At the PBEsol level, BeSiP2 (I-42d) shows a GH of 70.46 GPa, a modulus of elasticity (Hill average) of 170.5 GPa, an elastic constant C11 of 166.9 GPa, an elastic constant C12 of 61.78 GPa and an elastic constant C13 of 63.54 GPa.
At the MACE-MPA-0 (machine-learned potential) level, RbNaIn2Br4 (P2/m, monoclinic) shows a GH of 6.21 GPa, a modulus of elasticity (Hill average) of 16.56 GPa, a Poisson's ratio (Hill) of 0.335, a longitudinal sound speed in the polycrystalline material of 2.615 km/s, a vt (polycrystal) of 1.304 km/s and a θD from elastic constants of 130.2 K.
At the PET-OMAD-S (machine-learned potential) level, Nb2MoSi6 (C222, orthorhombic) shows a GH of 122.5 GPa, a modulus of elasticity (Hill average) of 297.3 GPa, a Poisson's ratio (Hill) of 0.214, a longitudinal sound speed in the polycrystalline material of 7.525 km/s, a vt (polycrystal) of 4.541 km/s and a θD from elastic constants of 620.4 K.
At the MACE-MPA-0 (machine-learned potential) level, K2H2Se (C2/c, monoclinic) shows a GH of 4.80 GPa, a modulus of elasticity (Hill average) of 12.83 GPa, a Poisson's ratio (Hill) of 0.335, a longitudinal sound speed in the polycrystalline material of 3.017 km/s, a vt (polycrystal) of 1.502 km/s and a θD from elastic constants of 172.0 K.